Simulation summary

| compound | space group | method | net spin moment [μ_B/atom] |
|---|---|---|---|
| Cu5ZnRuV6O23 | P21 | r2SCAN+U+rVV10 | 0.00 |